## IrNiCo$_4$Ti$_2$ (space group No. 123), keeping the Ti$_2$Co$_4$IrPt lattice
DFT-PBEsol results
net spin moment: 0.21 Bohr magnetons per atom